{"formula": "orthorhombic Al1 Ni3 Sn1", "sg": "Cmc21", "xc": "r2SCAN", "heat of formation [eV per atom]": -0.38}